[DFT (PBEsol)] rutile vanadium dioxide(100) slab (P42/mnm), 9.1 Å film: work function = 5.7 eV [measured: VO2 (P21/c): work function = 4.81 eV]
[RPBE] rocksalt hafnium carbide(001) slab, 4.7 Å film: work function = 2.9 eV [measured: HfC (Fm-3m): work function = 3.4 eV]
[RPBE] CuO (P42/mmc), (101) surface, 5.1 Å film: work function = 4.9 eV [measured: CuO (tenorite, C2/c): work function = 5.3 eV]
[DFT-LDA] ScTaGe4(110) slab (F222), 6.7 Å film: work function = 4.6 eV